DFT results

A surface Hf atom (bonded to 6 O, and to Cl of the adsorbate; 3.1 Å below the adsorbate-free surface's top heavy atom) beside intact adsorbed Si2Cl6 on OH-terminated amorphous HfO2 (6.7 OH nm⁻²) (adsorbed at a surface density of 0.84 × 10¹⁴ per cm²) was studied in r2SCAN+rVV10 (remark: one small patch, and a learned potential made the glass; at best metastable, as a reacted form is lower), where its smallest bonded Hf–O distance equals 2.05 Å, its maximum bond distance r_max(Hf–O) equals 2.22 Å and its bond length between surface Hf and adsorbate Cl equals 2.67 Å.